NiRuMo (space group P2_1/m, No. 11), (010) surface plane, 4.2 Å film / r2SCAN+rVV10 / mean density of states in a window of roughly ±0.2 eV centred on E_F 1.137 states/eV per atom
Pt2YGe (space group Pnma, No. 62), Al(Ge), 1 in 8 / DFT-PBEsol / mean density of states in a window of roughly ±0.4 eV centred on E_F 0.364 states/eV per atom
Sr2FeNiO6 (space group Fm-3m) / DFT-PBEsol / mean density of states in a window of roughly ±0.4 eV centred on E_F 0.566 states/eV per atom / largest local magnetic moment (spin contribution) 2.468 Bohr magnetons
CuIr2Mg3 (space group Cmmm, No. 65), (100) surface plane, 6.4 Å film / DFT (r2SCAN) / work function Φ 4.15 eV
TiZrHf2S8 (space group Pm, No. 6), 2D form, 2 layers / TASK / valence band maximum below the vacuum level 6.69 eV
Sn3GeSi2N8 (space group R3m, No. 160), As(N) (next to 2 Si and 2 Sn), 1 in 16 / DFT-PBEsol / substitution energy 3.20 eV
Ta5B2Ge (space group Fmmm, No. 69) / rMS-RPBEl / mean density of states in a window of roughly ±0.4 eV centred on E_F 0.332 states/eV per atom
Al5Ga (space group P-3m1, No. 164) / MS2 / mean density of states in a window of roughly ±0.4 eV centred on E_F 0.404 states/eV per atom
Sn3NiPt2La3 (space group P-62m, No. 189), (10-10) surface plane, 6.6 Å film / HSEsol / mean density of states in a window of roughly ±0.2 eV centred on E_F 0.630 states/eV per atom
AgPt2Ru3 (space group Cm, No. 8), (010) surface plane, 5.4 Å film / DFT-PBEsol / work function Φ 4.98 eV
Co6Ir6Mo3Nb (space group Imm2, No. 44) / DFT-PBEsol / net magnetic moment μ 0.17 μB per atom
AlCuPtTi (space group F-43m, No. 216), (110) surface plane, 4.3 Å film / hybrid DFT (HSE06) / calculated energy band gap 0.00 eV